crystal; space group; method; result
K2NpSe3; C2/m; r2SCAN+rVV10; cell volume per atom 30.4 Å3/atom
RbDyS₂; R3̄m, no. 166; r2SCAN+rVV10; "electron occupation of the 4p subshell per rubidium atom 6.0; Rb 4p-band center vs. VBM (occupied states) -10.15 eV; electron occupation of the 5d subshell per dysprosium atom 1.8; electron occupation of the 3p subshell per sulfur atom 4.9; S 3p-band center vs. VBM (occupied states) -1.44 eV"
Cs2Ac2NpSe6; C2/m; r2SCAN+rVV10; "electron occupation of the 5p subshell per cesium atom 6.0; Cs 5p-band center vs. VBM (occupied states) -7.99 eV; electron occupation of the 6d subshell per actinium atom 1.7; electron occupation of the 5f subshell per actinium atom 0.4; Ac 5f-band center vs. VBM (occupied states) -2.29 eV; electron occupation of the 6d subshell per neptunium atom 2.2"
Ba2MgZn4Si3; P-4m2; r2SCAN meta-GGA; "shear modulus μ 40.4 GPa; modulus of elasticity 98.5 GPa; lateral contraction ratio ν 0.22; calculated density 5.01 g/cm³; bulk modulus of elasticity 58.4 GPa; universal anisotropy index (5G_V/GR + KV/KR − 6) 0.20"